Calculated properties

| crystal | space group | system | method | remark | result |
|---|---|---|---|---|---|
| Ir1 Ta2 Ti3 | R-3m | - | LDA | - | density of states within about 0.2 eV of the Fermi energy 0.928 states/eV per atom |
| TaNiSi | F-43m | +2% biaxial strain in the (001) plane | HISS | - | density of states within about 0.2 eV of the Fermi energy 0.454 states/eV per atom; average Fermi velocity 5.556 10⁵ m/s; strain energy per atom 10.21 meV atom⁻¹; average in-plane stress (tensile positive) 5.854 GPa |
| Ag1 In1 Sr1 | Imm2 | - | HSE12s | - | density of states within about 0.2 eV of the Fermi energy 0.457 states/eV per atom |
| rock-salt HfN | - | shear strain of +5.4% between the [110] and [001] directions | HSE06 | - | density of states within about 0.2 eV of the Fermi energy 0.249 states/eV per atom; average Fermi velocity 12.62 10⁵ m/s; τ 7.233 GPa |
| Al1 Fe1 O2 Sr6 | Fm-3m | ε_[111] = -1%, uniaxial | PBEsol | - | density of states within about 0.2 eV of the Fermi energy 1.110 states/eV per atom; spin polarization around the Fermi energy -60.87 %; largest atomic spin magnetic moment 2.755 μ_B; strain energy per atom 0.580 meV atom⁻¹; uniaxial stress (tension positive) -0.755 GPa |
| Re5Ga | Cmmm | +3% biaxial strain in the (100) plane | HSE06 | - | density of states within about 0.2 eV of the Fermi energy 0.647 states/eV per atom; strain energy per atom 31.46 meV atom⁻¹; average in-plane stress (tensile positive) 10.41 GPa |
| Ge1 Mo1 Ni1 | Imma | - | LDA | - | density of states within about 0.2 eV of the Fermi energy 0.657 states/eV per atom |
| Ca1 Cu2 In1 | Fm-3m | - | r²SCAN | - | density of states within about 0.2 eV of the Fermi energy 0.439 states/eV per atom; average Fermi velocity 7.674 10⁵ m/s; intraband plasma frequency ωp (isotropic average) 6.445 eV; mean ρ0 × λ over crystal directions 10.36 10⁻¹⁶ Ω m² |
| Ba1 F6 W1 | Fm-3m | ε_[001] = +1%, uniaxial | PBEsol | doubtful: the average over energy may be far from the value at the Fermi level itself, and can even change the other way | density of states within about 0.2 eV of the Fermi energy 1.925 states/eV per atom |
| B4 W1 | P6_3/mmc | - | LDA | - | density of states within about 0.2 eV of the Fermi energy 0.105 states/eV per atom |
| Au1 B1 Ti1 | Cmcm | - | r2SCAN+SOC | - | density of states within about 0.2 eV of the Fermi energy 0.341 states/eV per atom |
| Ag1 Cu2 Ir1 | P4/mmm | at p = 10 GPa | r2SCAN+SOC | - | density of states within about 0.2 eV of the Fermi energy 0.730 states/eV per atom; average Fermi velocity 3.786 10⁵ m/s |